| Formula | Symmetry | System | Method | Remark | Result |
|---|---|---|---|---|---|
| Cs8SeSTe2 | P2/m | - | PET-OMat-S (machine-learned potential) | - | Hill shear modulus 3.73 GPa; E_VRH 10.05 GPa; Poisson's ratio from the Hill-averaged bulk and shear moduli 0.345; polycrystalline longitudinal sound velocity 2.092 km s⁻¹; transverse acoustic velocity vT in polycrystalline form 1.017 km s⁻¹; θD from the mean sound velocity 89.58 K |
| BaFe₂Ga₅ | Immm | - | DFT (r2SCAN) | - | net spin moment 0.56 μ_B/atom |
| Fe₈Hg | I4/mmm | - | vdW-DF2 | - | net spin moment 2.13 μ_B/atom |
| high tridymite (silica) | - | shear strain of +3.6% between the [11̄00] and [0001] directions | DFT (r2SCAN) | doubtful | reciprocal of the direction-averaged inverse hole effective mass 1.472 m_e |
| C10H10Cl2CdN6O2 | P-1 | -1.2% biaxial strain in the (001) plane | r2SCAN+D3(BJ) | doubtful | electron effective mass m* 4.78 m_e |
| Ba3As2S8 | P-3m1 | -1.5% biaxial strain in the (0001) plane | mBJ | - | threshold energy for strong absorption (10 per micrometer) 3.700 eV; 589 nm reflectivity 16.70 %; n(589 nm) 2.382; extinction coefficient at 589 nm 0.000; n(193 nm) 2.765; extinction coefficient at 193 nm 1.704 |
| K₂FeFCl₄ | P4/mmm | - | DFT (r2SCAN) | not the ground state | net spin moment 0.62 μ_B/atom |
| ZrMoWO₈ | Cm | +0.75% axial strain in the [010] direction | hybrid DFT (HSE06) | doubtful | reciprocal of the direction-averaged inverse hole effective mass 1.862 m_e |
| LiGaC₄N₄ | P4̄3m | - | hybrid DFT (HSE06) | - | cell volume per atom 20.9 Å³/atom |
| Cr₂Co₃ | I4/mmm | - | SevenNet-l3i5 (machine-learned potential) | - | bulk modulus B0 272 GPa |
| bismuth sodium titanate | C2/c | - | DFT (r2SCAN) | - | θD from the mean sound velocity 287.5 K |
| FePt₃Ni₈ | P2/m | - | r2SCAN-L | - | net spin moment 0.81 μ_B/atom |
| BaYBi | I4/mmm | - | hybrid DFT (HSE06) | doubtful: it includes the strain energy of another functional's geometry | E_f -0.85 eV atom⁻¹ |
| Cs₂HfO₃ | Cmcm | - | DFT (r2SCAN) | - | cell volume per atom 21.5 Å³/atom |
| antifluorite Mg2Ge | Fm-3m | +2% biaxial strain in the (111) plane | optB88-vdW | - | strain energy Es 6.448 meV per atom; direction-averaged in-plane stress σip (positive for tension) 2.317 GPa |
| Ga₄Al₃Sb₄As₃ | Imm2 | - | hybrid DFT (HSE06) | - | electron effective mass m* 0.09 m_e |